Calculated properties

When triclinic Li4H16Sb3PC4O12 [P1, #1] (fixed Li4H16As3PC4O12 cell) is calculated with r²SCAN+rVV10, the computed minimum direct band gap is 4.037 eV.
When trigonal Hg3ZnS2Te2 [P3m1, #156] is calculated with GGA-PBEsol (remark: doubtful), the lattice parameter c is 14.13 Å.